Within r2SCAN meta-GGA, an O atom (bonded to 2 Ga and 1 Zn; 2.98 Å from the defect) at an O vacancy holding two H (charge +2; as one H on metal and a hydroxyl; the missing O was bonded to 1 Ga and 2 Zn; nearest metals Ga at 1.7 Å, Zn at 2.1 Å, Zn at 2.1 Å, Zn at 2.9 Å and Zn at 3.8 Å) in amorphous Ga-Zn oxide (Ga:Zn = 1:1) (remark: such values missed their lab check; a learned potential made the glass) is found to have a ¹⁷O quadrupole coupling constant (C_Q) of 4.76 MHz and an EFG asymmetry parameter η of 0.64.
Within r²SCAN+rVV10, an F atom (bonded to C; F-C 1.30 Å; one of 2 alike) of intact adsorbed hexafluorobutadiene on bare monoclinic HfO2(001) (coverage 0.95 per nm²) (remark: the surface is metastable, as it has a lower form; at best metastable, as a reacted form is lower; a bond of the surface opens) is found to have a height above the topmost non-hydrogen atom of the adsorbate-free surface of 4.0 Å.
Within HSE06 hybrid DFT, interstitial H near the interface of nitrided SiO2 on 4H-SiC(11-20) (1.4 Å into the amorphous SiO2 from interface 1, bonded to 1 N at charge +1, bonded to 1 Si at charge -1, Fermi level at the VBM of 4H-SiC, against H2 molecules) (remark: one site in one model; its depth differs with its charge; not checked against measurements) is found to have an E_form(q = +1) of -1.47 eV.
Within HISS, Zr on Al's site in alpha-Al2O3 [R-3c] (net spin 1 μB at charge 0 and 2 μB at charge -1) is found to have a mass-weighted structural difference ΔQ = (Σ mi ΔR_i²)^½ between charge states 0 and -1 of 1.21 amu^½ Å and a maximum displacement of any atom between the q = 0 and q = -1 geometries of 0.09 Å.
A fluorine substitutional on oxygen paired with a hydrogen interstitial defect (F(O)–H(i)) in α-quartz silica [P3221] (net spin 0 μB at charge +2 and 1 μB at charge +1, in a metastable form at charge +1) was studied in HSE06 hybrid DFT (remark: one charge is never the lowest (negative U); the pair isn't bound at some charges; one vibration describes it poorly; such values missed their lab check), where its SHR in charge state +2, from the geometry of charge state +1 equals 81, its effective harmonic phonon energy of the q = +2 potential energy curve in the +2/+1 configuration coordinate diagram equals 33 meV and its effective harmonic phonon energy of the q = +1 potential energy curve in the +2/+1 configuration coordinate diagram equals 18 meV.
A surface O atom (bonded to 2 Zr, and to W of the adsorbate; 0.2 Å above the adsorbate-free surface's top heavy atom) beside reacted WCl6 (split into Cl5W (on O and Zr) and Cl (on Zr)) on clean monoclinic ZrO2(-111) surface (coverage 0.75 per nm²) was studied in r²SCAN ΔSCF on r²SCAN+rVV10 geometries (remark: its lab check passed, but had no case like this; other products may be lower), where its O 1s core-level shift excluding final-state screening, relative to the same line of the substrate equals 2.03 eV.
Within HSE06 on r²SCAN geometries, a Zn atom (bonded to 5 O at 1.97 to 2.30 Å) in amorphous gallium zinc oxide with an atomic Ga:Zn ratio of 1:2 (defect-free, quenched sample 5) (remark: such values missed their lab check; a learned potential made the glass) is found to have a ⁶⁷Zn NMR quadrupolar coupling parameter C_Q of -15.6 MHz.
the reaction Si2H6* → 2 SiH3* on Si-terminated CoSi2(111) precovered with 3.4 acac per nm² (1.49 nm² cell, acac: acetylacetonate) was studied in rev-vdW-DF2 (remark: the layer has a lower arrangement that the search missed; the barrier may be too high, as the path starts above the reactants' lowest state; the surface itself rearranges; the layer rearranges into a higher form than its reference, and a lower one may exist; the barrier may be too low, as DFT didn't follow the whole path), where its length of the breaking Si-Si bond at the TS equals 2.81 Å, its TS imaginary mode frequency with a frozen slab (absolute value) equals 202 cm⁻¹, its net Bader charge of the adsorbate at the transition state equals -0.30 e and its ZPE(TS) − ZPE(reactant state) equals -0.08 eV.
the reaction Ru(acac)2(CO)2* → Ru(CH3C(O)CHC(CH2)O)(acac)(CO)2* + H* on Ru(10-15) precovered with 4.1 CH3 per nm² (1.69 nm² cell, acac: acetylacetonate) was studied in rev-vdW-DF2 (remark: this method missed its lab check on clean surfaces' barriers), where its Ea from the adsorbed reactant equals 0.76 eV.
Within HSE06 hybrid DFT, an N vacancy near the interface of Si3N4 on the polar faces of Al0.25Ga0.75N (0.8 Å into the Al0.25Ga0.75N from interface 2, the N face, (000-1), of Al0.25Ga0.75N against Si3N4, total charge +2, reaction: H in the N vacancy → the vacancy + H on a nearby anion) (remark: one path at one site in one model; not checked against measurements) is found to have a forward activation energy of 1.90 eV, an activation energy of the reverse reaction of 3.44 eV and a reaction energy, ΔE of -1.54 eV.
An ordered monolayer of the thiol C6H6S (R-SH → RS* + ½ H2, R = phenyl) on bare Ir(111) was studied in rev-vdW-DF2 (remark: this kind of calculation missed its lab check), where its surface coverage that minimizes the energy per molecule (out of 3.93, 4.49 and 5.24) equals 3.93 molecules/nm².
Within r²SCAN-D4/SMD//B3LYP-D4, the oxidation of the Si–Si bond in the silicon cluster model Si(SiH3)(OH)2-SiH3 by HO2⁻ in aqueous solution (no further explicit waters, etchant at 1 mol/L, multistep oxidation) (remark: this method missed its lab check; with so few waters the barrier may be far off) is found to have an overall free-energy barrier ΔG‡ (25 °C, largest climb from the reactants or any earlier minimum) of 31.3 kJ mol⁻¹ and a per-bond log10 TST rate (rate in s⁻¹) for 1 M etchant at T = 25 °C of 7.3.